compound; symmetry; system; functional; remark; result
electron-induced loss of a singly charged sulfur cation from gas-phase WSF₄ leaving neutral WF₄ and 2 free electrons; -; -; r2SCAN-D4//ωB97X-D3(BJ); not checked against measurements; minimum energy thermochemically required for the reaction at 0 K 15.70 eV
Si0.5Ge0.5(100)-(2×1), with one Cl on each dimer atom, after replacing 3.3 Cl per nm² by F; -; reaction Cl(surface) + HF(g) → F(surface) + HCl(g), 1.23 nm² cell; HSE06//r2SCAN+rVV10; "r2SCAN+rVV10 missed its lab check on metals; one random arrangement of the alloy"; "average reaction energy from zero to this coverage -0.19 eV; interval-averaged reaction energy (coverage from 1.6/nm² to the current coverage) -0.19 eV"
gaseous SiO2⁺; -; doublet, cation of: silicon dioxide; ωB97X-D3(BJ); -; "harmonic vibrational frequency of mode 1 of 4 (ascending order) 203 cm⁻¹; harmonic vibrational frequency of mode 2 of 4 (ascending order) 229 cm⁻¹; harmonic vibrational frequency of mode 3 of 4 (ascending order) 830 cm⁻¹; harmonic vibrational frequency of mode 4 of 4 (ascending order) 1321 cm⁻¹"
gas-phase reaction Mo(MeCp)(CO)2(NO) + C6H5OH → Mo(OC6H5)(CO)2(NO) + MeCpH; -; "second reactant: a molecular model of a phenolic hydroxyl; surface modeled: an oxidised carbon mask, or a resist; MeCpH: 1-methylcyclopentadiene"; ωB97X-D3(BJ); -; "reacting Mo-C bond length in reactant 1 2.33 Å; BO_Mayer(Mo–C) of the reacting bond in reactant 1 1.75; Hirshfeld stockholder charge of the first reactant's molybdenum atom 0.35 e; r(H-O) for the reacting bond of reactant 2 0.96 Å; Mayer bond index for the H-O bond that reacts in the second reactant 0.96"
amorphous In-Ga-Zn oxide (In:Ga:Zn = 3:1:2); -; In atom (bonded to 6 O at 2.08 to 2.54 Å), defect-free, quenched sample 7; r2SCAN with semicore states; "such values missed their lab check, which had only other elements; a learned potential made the glass"; QCC C_Q for In-115 -159 MHz
gas-phase EI fragmentation WOI₂ + e⁻ → [WOI]⁺ + I + 2e⁻; -; -; PBE0-D3(BJ)//ωB97X-D3(BJ); not checked against measurements; minimum energy thermochemically required for the reaction at 0 K 11.57 eV
asymmetric 61.9° grain boundary (1 -5 5)/(-7 -1 1) (Σ17) in fluorite CoSi2; -; -; r2SCAN + Landauer transport; "this method missed its lab check on pure metals' clean boundaries; may depend on the cell's size; a form of nearly equal energy has another resistance; may not be converged"; "AR 2.97 fΩ m²; mean electron reflectance with the (1 5̄ 5) grain as the incident side 70.4 %; mean electron reflectance with the (7̄ 1̄ 1) grain as the incident side 70.1 %; Landauer conductance per unit cross-sectional area 0.2368 ×10¹⁵ S/m²"
reaction step from RuF₅* and AlH₂* to RuF₄* and AlH₂F* on the Ru(0001) facet; -; -; harmonic transition-state theory on RPBE//rev-vdW-DF2; further bonds break past the saddle; "log₁₀(k_1/s⁻¹), forward step, per site with θ = 1 for each adsorbed reactant, T = 200 °C 9.7; log₁₀(k_1/s⁻¹), forward step, per site with θ = 1 for each adsorbed reactant, T = 300 °C 10.1; log₁₀(k_1/s⁻¹), forward step, per site with θ = 1 for each adsorbed reactant, T = 400 °C 10.4; log10 of the site-normalized backward rate constant in s⁻¹ at unit coverages, 300 °C -9.8"
aminated m-HfO₂(001) (3.8 bridging NH₂/nm², 3.8 bridging OH/nm²); -; etch step *Hf + *OH + HF(g) → *Hf-F + H2O(g) (HF turning OH into H2O), 1.06 nm^2 surface supercell; ωB97M-V//r2SCAN+rVV10; "not checked against measurements; the surface is metastable, as it has a lower form"; ΔE_ads before reaction (negative if bound) -0.38 eV
Sn₅Sr₃; Cmcm, orthorhombic; r2SCAN-relaxed structure, b < a < c; PBEsol; -; average Fermi velocity 4.74 ×10⁵ m/s
atomic H adsorbed on Rh(111) precovered with 7.6 H per nm²; -; 1.57 nm² cell; RPBE//rev-vdW-DF2; the same calculation in rev-vdW-DF2 missed its lab check on clean surfaces; reaction energy of formation from gaseous H₂ -0.34 eV
bimolecular oxidative-addition reaction between Ir(CH₂CHCH₂)(CO)₂(g) and Si₂H₆(g) producing Ir(CH₂CHCH₂)(SiH₃)₂(CO)₂(g); -; -; PW6B95-D3(BJ)//ωB97X-D3(BJ); the same calculation in ωB97M-V missed its lab check on transition metals' reaction enthalpies; H(products) − H(reactants) at 298 K -104.0 kJ/mol
a-In–Ga–Zn–O with cation ratio In:Ga:Zn = 1:3:6; -; "Zn atom (bonded to 4 O; 3.67 Å from the defect) at an O vacancy holding two H (charge +2; as one H on metal and a hydroxyl; the missing O was bonded to 1 Ga and 3 Zn; nearest metals Ga at 1.8 Å, Zn at 2.1 Å, Zn at 2.3 Å, Zn at 2.8 Å and Zn at 3.3 Å)"; r2SCAN; "not checked against measurements; a learned potential made the glass; the structure isn't a minimum in HSE06; without the cell's charged background, about 0.2 eV higher per unit of positive charge; with the core hole its sign may differ"; "Zn 1s binding energy shift without final-state effects, relative to the Zn average in the defect-free film -0.21 eV; Zn 1s binding energy shift in the initial-state approximation, relative to the same atom without the defect -0.04 eV"
the gas-phase dissociative electron attachment e⁻ + AlPhCl2 → AlPhCl⁻ + Cl; -; -; ωB97M-V//ωB97X-D3(BJ); not checked against measurements; minimum energy thermochemically required for the reaction at 0 K 3.35 eV
aqueous [PtCl2(H2O)2]; -; square planar, singlet; B3LYP-D4/C-PCM with 12 explicit outer waters; -; "mean distance from platinum to the coordinated chlorine atoms 2.314 Å; mean Pt–O(water) bond distance 2.072 Å; number of solute–outer water hydrogen bonds with the solute as donor 4; hydrogen-bond number N_HB (donor: outer waters, acceptor: solute) 3"
single magnesium atom on free-standing graphene with a triple vacancy; -; -; HSE06+rVV10 on r2SCAN+rVV10 geometries; the same calculation in r2SCAN+rVV10 missed its lab check; "binding energy at the most stable site, relative to the free atom (positive = bound) 3.13 eV; energy at the top of the pass-through barrier, relative to the atom far from the sheet -2.75 eV; most favourable site energy, adatom on the perfect sheet taken as zero -2.96 eV; energy of the penetration transition state referenced to the adatom on the pristine sheet -2.57 eV"